Within RPBE//r²SCAN+rVV10, the reaction 2 N(surface) + 3 H2O(g) → 3 O(surface) + 2 NH3(g) on rearranged form of bare β-Si3N4(0001), after replacing 2 N by 3 O at 5.3 places per nm² (1.50 nm² supercell) (remark: not checked against measurements; a rebuilt layer, which a real surface needn't reach; its edge-sharing tetrahedra may be unusually reactive; the slab may be too thin) is found to have a ΔE$_r$ averaged over coverage from 0 to this value of -4.51 eV and an average reaction energy from 4.0 per nm² to this coverage of -3.90 eV. An ordered alloy with aluminum at a site fraction x = 1/16 on the silicon sublattice of Si (space group No. 227) (F$\bar{4}$3m Si$_{15}$Al cell, zero net charge, (111)[11$\bar{2}$] shear deformation with all other strains free to relax) was studied in RPBE, where its true shear stress at a shear strain of 21% equals 6.39 GPa, its true shear stress at a shear strain of 24.5% equals 6.66 GPa, its true shear stress at a shear strain of 28% equals 6.84 GPa, its true shear stress at a shear strain of 31.5% equals 6.87 GPa and its true shear stress at a shear strain of 35% equals 6.64 GPa. W$_2$N (space group No. 141) (r²SCAN geometry) was studied in HSE06 + Boltzmann transport with a constant mean free path (remark: the same calculation in r2SCAN missed its lab check; the lattice has imaginary phonons at 295 K in one or more functionals), where its single-band carrier concentration at 295 K from the absolute value of the mean R$_H$ equals 3.20 ×10²² cm⁻³ and its μ$_{Hall}$/ℓ (T = 295 K, MFP ℓ in nm) equals 2.17 cm²/(V s). Within optB88-vdW//rev-vdW-DF2, the reaction cod* → cyclo[CCH2CH2CHCHCH2CH2CH]* + H* on Ir(111) (cod: 1,5-cyclooctadiene) (remark: not checked against measurements) is found to have a reaction energy at infinite separation of the adsorbed species of -0.35 eV. gaseous Mg(NMe2)2 (name: bis(dimethylamido)magnesium) was studied in ωB97M-V without VV10//ωB97X-D3(BJ) (remark: not checked against measurements), where its α$_{iso}$ (static, electronic) equals 14.4 Å³. Within HSE06, an O vacancy with added H and F near the interface of amorphous Al2O3 on bixbyite In2O3(001) (at a depth of 0.0 Å from interface 1 in bixbyite In$_2$O$_3$) (remark: one site in one model) is found to have a total spin magnetic moment (q = +2) of 0.00 μ_B. Within RPBE ΔSCF on r²SCAN+rVV10 geometries, a surface Ru atom (bonded to 6 Al and 4 Ru, and to C and O of the adsorbate; 0.1 Å above the adsorbate-free surface's top heavy atom; one of 3 alike) beside intact adsorbed W(CO)6 on clean (110)-oriented RuAl surface (at a coverage of 1.00/nm²) (remark: its lab check passed, but had no case like this; its calibration, in a metal, may not carry over; at best metastable, as a reacted form is lower) is found to have a BE(Ru 3d5/2) relative to the Fermi edge with single-line experimental calibration of 279.00 eV. Within r²SCAN+rVV10, a C atom (in C8H8O2Ru; bonded to O and Ru; one of 2 alike) of the adsorbed product of the step Ru(chd)(CO)3 → Ru(chd)(CO)2* + CO (chd = 1,3-cyclohexadiene) on hydroxylated monoclinic HfO2(-111), with 2.3 terminal OH and 2.3 bridging OH per nm² (coverage 0.76 per nm²) (remark: the product may have lower forms) is found to have a C–O bond length of 1.15 Å, a C–Ru bond length of 1.88 Å and a Δz above the uppermost heavy atom of the adsorbate-free surface of 2.7 Å. Within B3LYP-D4/C-PCM with no outer waters, the aqueous [TiO(H$_2$PO$_4$)$_2$(H$_2$O)$_3$] complex (distorted octahedral, singlet, ligand bound by 2 phosphoryl O, protonated at phosphoryl O ×4; ligand, in any protonation state: phosphate) is found to have a distance from the most positive H to its bonded O atom of 0.971 Å, a vibrational zero-point energy of 411.7 kJ mol⁻¹ and a coordination number of the Ti center of 6. the gas-phase dissociative ionization e⁻ + GaH2Et → GaH2 + C2H5⁺ + 2 e⁻ was studied in CCSD(T)//ωB97X-D3(BJ) (remark: not checked against measurements), where its thermodynamic threshold (T = 0 K) equals 11.14 eV. Within scalar-relativistic MP2, the Be–Co pair (neutral atoms, isolated) (energies in the center-of-mass system, collision at zero impact parameter, lowest state found) (remark: not checked against measurements; less sure, as one determinant describes the pair poorly) is found to have a r$_{min}$(E = 3 eV) of 1.389 Å. An O atom (bonded to 2 Hf at 1.91 to 1.97 Å with an angle of 135°; 4.7 Å into the amorphous HfO2 from the electrode's outer plane) in a stack of amorphous HfO2 and amorphous SiO2 between TiN(001) electrodes with 1.7 more O per nm² was studied in r²SCAN (remark: one small model of the interface), where its q$_{Bader}$(O) in the ground state equals -1.26 e and its screening charge (electrons gained) on the core-hole atom in bands within roughly 1 eV of E$_F$ equals 0.00.